Simulation summary

r2SCAN+U run on GeVO4 [Cmmm] finished: density = 5.43 g/cm^3, energy relative to competing phases = 6 meV atom⁻¹
r²SCAN run on SrGaO [C2/m] finished: E_form = -1.90 eV per atom
r²SCAN run on Y6Fe3Ni [Amm2] finished: bulk modulus B_0 = 58 GPa
r2SCAN+rVV10 run on CuRuO5 [I4/mmm] finished: average volume per atom = 14.1 Å³ per atom
r2SCAN+U run on CrTi2O6 [P-42_1m] finished: density = 4.44 g/cm^3, energy relative to competing phases = 39 meV atom⁻¹, density of states at the Fermi energy = 0.06 per eV per atom
r²SCAN run on CoIr [Pnma] finished: bulk modulus B_0 = 267 GPa
r2SCAN+rVV10 run on BiScO2 [R-3] finished: E_form = -2.62 eV per atom
r2SCAN+rVV10 run on BiScSnO5 [P21/c] finished: density = 7.34 g/cm^3, energy relative to competing phases = 10 meV atom⁻¹, cohesive energy (E_coh) = 5.45 eV per atom
r2SCAN+D4 run on Sb4As2Te3 [P-3m1] finished: bulk modulus B_0 = 39 GPa
r²SCAN run on CsK3CdAsP(10-11) [R3m] finished: E_surf = 0.19 J/m²
r2SCAN+U run on VSiO3 [C2/c] finished: density = 4.01 g/cm^3, energy relative to competing phases = 19 meV atom⁻¹
r²SCAN run on VPd2 [Pnma], (101) surface finished: work function φ = 4.47 eV
r²SCAN run on BaSrCa2Si2 [P2_1/m] finished: E_form = -0.54 eV per atom
r²SCAN run on AlV8N9 [P6_3/mmc] finished: total magnetic moment per atom = 0.00 μB per atom
r²SCAN run on ordered W0.25Mo0.75 [Fm-3m] finished: theoretical energy band gap = 0.00 eV
r²SCAN run on Gd2IrO5 [Pnma] finished: maximum on-site magnetic moment = 6.86 μB, saturation magnetic polarisation J_s = 0.00 T, ferromagnetic stabilization energy relative to the lowest competing magnetic order = -18 meV per magnetic atom